[B3LYP-D4/C-PCM with no outer waters] [Ba(C2H7O7P2)(H2O)6]+ in water, dodecahedral, singlet, ligand bound by 2 phosphoryl O, protonated at alcohol O and phosphoryl O ×3; ligand, in any protonation state: 1-hydroxyethane-1,1-diphosphonate: shortest bond length from Ba to the ligand's phosphoryl O = 2.751 Å, longest Ba–O_phosphoryl bond length = 2.779 Å, shortest Ba–OH2 bond length = 2.810 Å, longest Ba–water bond distance = 2.847 Å
[optB86b-vdW on r2SCAN geometries] Al3Ni2 in P-3m1, No. 164, Cu diffusion by exchange with a vacancy, Al sublattice, paired with V_Al, rich limits at the elemental references or the onset of spontaneous vacancy formation, other compounds not considered (remark: the same calculation in r2SCAN missed its lab check; diffusion in real samples may be far faster): diffusion activation energy at the equilibrium vacancy concentration under Ni-rich conditions = 2.89 eV, diffusion activation energy at the equilibrium vacancy concentration under Al-rich conditions = 3.92 eV
[r2SCAN+rVV10] adsorbate-free Mo(110), gain peak (mostly the N-H stretch of NH bonded to two Mo and N) in the infrared difference spectrum (after less before, reacting groups only, field normal to the surface, 20 cm-1 line width) of the step N2H4 → NHNH2* + H* (N2H4 dissociates at a bond to H), 1.1 nm² surface cell (remark: such values missed their lab check in r2SCAN+rVV10; the product may have lower forms): vibrational frequency in the harmonic approximation = 3404 cm-1
[r2SCAN + Kubo-Greenwood on PBEsol geometries] Ru in P63/mmc, randomly placed Nb atoms on Ru sites, 3.1 per 100 lattice sites, atoms at rest, averaged over directions: residual electrical resistivity = 7.7 μΩ·cm, specific residual resistivity of the defects ρ0/c = 2.5 μΩ cm per % of sites
[r2SCAN with a full core hole] amorphous In-Ga-Zn oxide (In:Ga:Zn = 2:3:1), O atom (neighbours Zn at 1.96 Å (which has 4 O), Zn at 2.02 Å (4 O), In at 2.15 Å (5 O), In at 2.20 Å (5 O)), defect-free, quenched sample 1, 1 eV broadening, energy scale calibrated to ZnO's measured peak (remark: not checked against measurements; a learned potential made the glass): O K-edge absorption cross section at the 1st of 3 peaks = 0.89 Mb, oxygen K-edge photoabsorption cross section at peak 2 of 3 = 1.01 Mb, oxygen K-edge X-ray absorption cross section at peak 3 of 3 = 0.50 Mb
[PBE0-D3(BJ)/SMD//B3LYP-D4 with no outer waters] aqueous conversion of [Co(C6H6O7)(H2O)3]⁺ (octahedral, singlet, ligand bound by 1 alcohol OH and 2 carboxyl O, protonated at carboxyl O and coordinated alcohol O) to [Co(C6H7O7)(OH)(H2O)2]⁺ (octahedral, quintet, ligand bound by 1 alcohol OH and 2 carboxyl O, protonated at carboxyl O ×2 and coordinated alcohol O), balanced by liquid water; ligand, in any protonation state: citrate (remark: not checked against measurements; a species may have a lower form): change in standard Gibbs free energy at 25 °C = 29.0 kJ/mol
[rev-vdW-DF2 on r2SCAN+rVV10 geometries] a-CaMgSi2O6, reaction Mg-O + NH3 → Mg-NH2 + H-O of one molecule with one Mg-O bond, search over bonds of this kind, lowest result (remark: barely checked against measurements; a learned potential made the glass; probably about 0.2 eV too low, to judge by coupled cluster on molecules; the search is unsure in glasses with a metal; not counting bonds whose product is barely a minimum): ETS (vs. free gas + empty glass) = 1.03 eV
[PBE0-D3(BJ)/SMD//B3LYP-D4] the aqueous cleavage of the Ge-H bond of Ge(GeH3)3-H (a cluster model of germanium) by water (helped by H3PO4), 3 further explicit waters, etchant at 1 mol/L, direct path with no adduct (remark: this method missed its lab check; ωB97M-V's barriers for Ge and SiGe are far above those from measured etch rates): Gibbs energy of activation at 25 °C taken as the largest increase from the reactants or any preceding minimum = 150.6 kJ/mol, base-10 logarithm of the per-bond Eyring rate in s⁻¹ at 25 °C and an etchant concentration of 1 mol L⁻¹ = -13.6
[HSE06 on r2SCAN geometries] Hf interstitial in a-Si3N4, Fermi energy at midgap (remark: not checked against measurements; a learned potential made the glass; no lower charge was tried; the guest binds to a flaw of the glass in some cells): charge state with the lowest formation energy = 0.00 e
[HSE06 on r2SCAN geometries] a-In-Zn-O (cation ratio In:Zn = 1:5), Zn atom (with a share of the trapped electrons; neighbours O at 2.00, 2.04 and 2.07 Å; nearest metal Zn at 2.82 Å; 1.68 Å from the defect) at an O vacancy (charge 0; the missing O was bonded to 4 Zn; nearest metals Zn at 1.7 Å, Zn at 1.8 Å, Zn at 1.9 Å, Zn at 2.1 Å and Zn at 3.2 Å) (remark: such values missed their lab check; a learned potential made the glass; it may ionize in a larger cell; the sign means little, as η is near 1): ⁶⁷Zn quadrupolar coupling constant C_Q = 18.8 MHz, electric field gradient asymmetry parameter = 0.89
[transition-state theory on PBEsol] single Co adatom at a close-packed step on vicinal Nb(110) (remark: the same calculation in r2SCAN+rVV10 missed its lab check on barriers; functionals disagree on its spin): per-path rate constant for adatom hopping on the terrace at 25 °C = 220000 s⁻¹, per-path rate constant for adatom hopping on the terrace at 100 °C = 5.5e+06 s⁻¹, per-path rate constant for adatom hopping on the terrace at 250 °C = 2.2e+08 s⁻¹, per-path rate constant for adatom hopping on the terrace at 400 °C = 1.7e+09 s⁻¹
[CCSD(T)//ωB97X-D3(BJ)] the gas-phase dissociative electron attachment e⁻ + SnMe3(NHMe) → SnMe2(NHMe)⁻ + CH3 (remark: not checked against measurements): thermochemical reaction threshold ΔE(0 K) = 1.16 eV
[HSE06 hybrid DFT] near-interfacial V_In defect containing 3 added H atoms, a-HfO2 on a-In2O3, 3.0 Å deep in a-In2O3, measured from interface 1 (remark: one site in one model; shallow levels aren't counted; includes a wider rearrangement of the stack): q(EF = E_VBM), a-In2O3 = 6 e, defect charge state with the Fermi level at the conduction band edge of amorphous In2O3 = 0.00 e
[r2SCAN meta-GGA] HfZrO4 in Pc, Al on Zr's site next to C on O's site, polar orthorhombic phase, Hf and Zr in alternate (001) planes, charge +3, at a 3-fold site of O, C1 symmetry, atom: the defect's Al, with 4 O, 1 C, 1 Hf and 1 Zr as neighbours: on-site force constant along the stiffest axis (all other atoms fixed) = 30.3 eV/Å², on-site force constant along the intermediate principal axis (all other atoms fixed) = 24.3 eV/Å², smallest eigenvalue of the on-site force-constant matrix with all other atoms held fixed = 13.8 eV/Å²
[HSE06 on r2SCAN geometries] a-Ga-Zn-O (cation ratio Ga:Zn = 5:1), Zn atom (bonded to 5 O at 1.99 to 2.09 Å), pristine structure from quench run 6 (remark: such values missed their lab check; a learned potential made the glass): ⁶⁷Zn quadrupolar coupling constant C_Q = 17.0 MHz
[HSE06-D3(BJ)//r2SCAN+rVV10 with a ωB97M-V cluster correction] H-covered Ge(111) with one adatom bound to each topmost Ge, etch step (*Ge)SiCl3 → *GeCl + SiCl2(g) (SiCl2 leaving), cell area 1.25 nm² (remark: r2SCAN+rVV10 missed its lab check on barriers; the products lie above the transition state; the saddle covers only part of the step): activation energy Ea = 1.95 eV, overall energy barrier (largest increase from any state to a subsequent one, including desorption) = 2.20 eV
[HSE06 ΔSCF on r2SCAN geometries] amorphous In-Ga oxide (In:Ga = 1:2), nearest metal to an H on metal at interstitial H (charge -1) (remark: not checked against measurements; a learned potential made the glass; without the cell's charged background, about 0.2 eV higher per unit of positive charge; some sites include a lasting rearrangement of the glass; most sites probably have a lower form): Ga 2p core-level shift (CLS) averaged over 22 Ga sites and referenced to the mean Ga binding energy in the defect-free film = -0.31 eV, minimum Ga 2p core-level binding-energy shift over 22 Ga sites (relative to the Ga mean in the defect-free film) = -0.61 eV, ΔBE(Ga 2p) relative to the Ga mean in the defect-free film (max of 22 Ga sites) = 0.14 eV, average Ga 2p BE shift for the 8 sites with 3 O and 1 H nearest neighbors (vs. the Ga mean in the defect-free film) = -0.35 eV, average Ga 2p BE shift for the 12 sites with 4 O and 1 H nearest neighbors (vs. the Ga mean in the defect-free film) = -0.29 eV, In 3d core-level shift (CLS) averaged over 10 In sites and referenced to the mean In binding energy in the defect-free film = -0.12 eV
[LAK on r2SCAN geometries] BP (F-43m) with Si on 1.56% of the P sites (6.7×10²⁰ cm⁻³), periodic array of neutral dopants, at the undoped r2SCAN lattice, no spin-orbit coupling (remark: not checked against measurements): hole Fermi energy measured down from the top of the valence band = 0.217 eV, depth of the Fermi level below the CBM = 1.908 eV
[r2SCAN meta-GGA] amorphous In2O3, O atom (bonded to 4 In at 2.13 to 2.27 Å), pristine structure from quench run 7 (remark: such values missed their lab check; a learned potential made the glass): ¹⁷O QCC (C_Q) = 1.73 MHz, electric field gradient asymmetry parameter = 0.07
[r2SCAN meta-GGA] a-Ga-Zn-O (cation ratio Ga:Zn = 2:1), Zn atom (with a share of the trapped electrons; neighbours O at 1.98, 2.08 and 2.16 Å; H at 2.02 Å; nearest metal Ga at 2.60 Å; 1.64 Å from the defect) at an O vacancy with one H 2.0 Å away (charge -1; as H on metal; the missing O was bonded to 2 Ga and 2 Zn; the metals nearest to the vacant site are Ga at 1.5 Å, Zn at 1.6 Å, Ga at 2.0 Å, Zn at 2.7 Å and Zn at 2.8 Å) (remark: not checked against measurements; a learned potential made the glass; metals trap two of the electrons; without the cell's charged background, about 0.2 eV higher per unit of positive charge; with the core hole its sign may differ): initial-state Zn 1s core-level shift (CLS) from the mean Zn binding energy in the defect-free film = 0.38 eV, initial-state Zn 1s core-level shift (CLS) from the same atom's binding energy in the pristine structure = 0.77 eV
[transition-state theory on PBEsol with r2SCAN+rVV10's prefactor] a single Pb adatom on Al(111) (remark: the same calculation in r2SCAN+rVV10 missed its lab check on barriers; only a scale, as the barrier is under 3 kT): rate constant k_hop(25 °C) per path, easiest direction = 3.6e+11 s⁻¹, rate constant k_hop(100 °C) per path, easiest direction = 4.3e+11 s⁻¹, rate constant k_hop(250 °C) per path, easiest direction = 5.3e+11 s⁻¹, rate constant k_hop(400 °C) per path, easiest direction = 6e+11 s⁻¹
[r2SCAN+rVV10] single Mn adatom on 1L-MoSe2 (remark: this method missed its lab check on barriers): lowest-barrier direction's hop activation energy = 0.216 eV
[ωB97X-D3(BJ)] complex of WBr4Cl with Al(CH3)2Br formed when WBr5 and Al(CH3)2Cl exchange ligands in the gas phase, spin multiplicity 2: length of the W–Br bond that is cleaved in the reaction = 2.64 Å, Mayer bond order of the W–Br bond broken in the reaction = 0.60, length of the Al–Cl bond that is cleaved in the reaction = 3.91 Å, Mayer bond order of the Al–Cl bond broken in the reaction = 0.00, W–Cl distance (bond formed in the reaction) = 2.26 Å, Mayer bond index of the W-Cl bond that the reaction creates = 1.24
[ωB97X-D3(BJ)] the reactant complex of the gas-phase ligand exchange WHF5 + AlH3 → WH2F4 + AlH2F, singlet: length of the W–F bond that is cleaved in the reaction = 1.84 Å, Mayer bond order of the W–F bond broken in the reaction = 1.08, length of the Al–H bond that is cleaved in the reaction = 1.72 Å, Mayer bond order of the Al–H bond broken in the reaction = 0.37, W–H distance (bond formed in the reaction) = 1.82 Å, Mayer bond index of the W-H bond that the reaction creates = 0.53